Computed values

* magnesium cadmium zinc oxide Mg2CdZnO4 [P3m1]: r2SCAN calculated direct gap Eg,dir 1.251 eV
* Ta-Co compound TaCo [Pm-3m], under biaxial strain of -3% in the (001) plane, other dimensions fixed: PBEsol (remark: not the ground state) avg. Fermi velocity vF 3.754 10⁵ m/s, largest local magnetic moment (spin contribution) 0.000 Bohr magnetons, average in-plane stress (tensile positive) -11.56 GPa
* In3PBi2 [P4/mmm]: MS-PBEl mean atomic volume 25.9 Å3/atom
* Ta-Fe-Al compound TaFe6Al [P4/mmm]: PBEsol magnetization M 1.42 Bohr magnetons per atom
* iron indium tin oxide FeIn2SnO6 [R-3], ferromagnetic (0001) planes stacked antiferromagnetically: PBEsol magnetization M 0.00 Bohr magnetons per atom
* InHfTi2N4 [P2/m], +2.25% shear strain between [001] and [010]: OFR2 density of states within about 0.2 eV of the Fermi energy 0.485 states/eV per atom
* cesium lithium chromium bromide Cs2LiCrBr6 [P-3m1], 120° spiral spin structure: PBEsol calculated energy gap 1.53 eV
* V5Mn4Cu [P4/mmm], on the lattice of Ti5Mn4Cu: r2SCAN density of states within about 0.2 eV of the Fermi energy 0.606 states/eV per atom
* silver thallium gallium selenide Ag3TlGa2Se6 [C2/m]: BEEF-vdW calculated energy gap 0.00 eV
* In2PAs [Pm]: PBEsol mean atomic volume 26.8 Å3/atom
* hafnium iron nitride Hf2FeN [P6_3/mmc]: TM mean atomic volume 14.0 Å3/atom
* GaSrSiH [P3m1], +2.4% biaxial strain parallel to (10-10): MS2 calculated direct gap Eg,dir 1.347 eV
* Ga2Al4Sb3As3 [Cm]: MACE-MPA-0 (machine-learned potential) arithmetic mean of the Voigt and Reuss shear moduli 26.81 GPa, E_Hill 69.45 GPa, Poisson's ratio (Hill) 0.295, HV (empirical estimate) 4.049 GPa, isotropic aggregate VP 4.605 km s⁻¹, transverse sound velocity vt of the polycrystalline aggregate 2.483 km s⁻¹
* sodium chromium sulfide NaCrS2 [P-3m1]: PBEsol formation energy per atom -0.95 eV atom⁻¹
* iron telluride FeTe5 [Cmmm]: LDA (remark: doubtful: it includes the strain energy of another functional's geometry) formation energy per atom 0.08 eV atom⁻¹
* V-Co-Cd compound VCoCd2 [P4/mmm]: r2SCAN mean atomic volume 16.8 Å3/atom